Computed values

Formula, Symmetry, System, Functional, Result
Al5GaNP2As3, "Cm, No. 8", -, PBE+D3(BJ), calculated E_LUMO − E_HOMO 0.134 eV
ordered Ge0.5Si0.5O2, "Cmmm, No. 65", "N_O center (next to 2 Ge and 1 Si), substitution level 1/16", HSE06@PBE, calculated E_LUMO − E_HOMO 2.514 eV; M_tot per cell 1 Bohr magnetons; highest spin moment of any atom 0.284 Bohr magnetons
ScYN2, "P4/mmm, No. 123", -, LDA, calculated E_LUMO − E_HOMO 0.000 eV
ZrPtSi, "Pnma, No. 62", -, RPBE, calculated E_LUMO − E_HOMO 0.000 eV
copper aluminum telluride, "P3m1, No. 156", -, HSE06+D3(BJ), calculated E_LUMO − E_HOMO 0.192 eV
YSc2N3, "Cmcm, No. 63", "C_N center (next to 4 Sc and 2 Y), 8.33% C-doped", PBE, calculated E_LUMO − E_HOMO 0.000 eV
SrSi2, P4132, "Ge substituting for Si, 6.25% Ge", PBEsol, calculated E_LUMO − E_HOMO 0.000 eV
ordered Ba0.5Ca1.5ZnN2, "Amm2, No. 38", "O_N center (site 2 of 4), substitution level 1/12", PW91, calculated E_LUMO − E_HOMO 0.000 eV